| Formula | Case | Method | Remark | Percentage contribution of tungsten to the conduction band minimum (CBM) [%] | Conduction band edge spin splitting (minority minus majority) [eV] |
|---|---|---|---|---|---|
| W_Sn-doped Zn2SnO4 (P4122) at 25% site fraction, 3.1×10²¹ W/cm³ | periodic array of neutral dopants, at the undoped r2SCAN lattice, no spin-orbit coupling | LAK on r²SCAN geometries | not checked against measurements; dopant states pin the Fermi level, so the carrier count is an estimate | 16 | -0.014 |